Simulation summary

formula	case	theory	remark	acceptor level (−1/0) below E_c [eV]	double acceptor level (−2/−1) below E_c [eV]	acceptor level (−1/0) above E_v [eV]	double acceptor level (−2/−1) above E_v [eV]
interstitial O in amorphous InGaZnO4 of low density (4.75 g/cm³)	at a site where it rests at charge 0 as a peroxide ion, with O bonded to Zn at 1.96 Å, Ga at 2.13 Å, and O bonded to Zn at 2.02 Å, In at 2.16 Å	HISS	a learned potential made the glass; not checked against measurements, and a related check on crystals missed; a single hole may be bound too weakly; one site in one model	1.27	1.23	2.32	2.36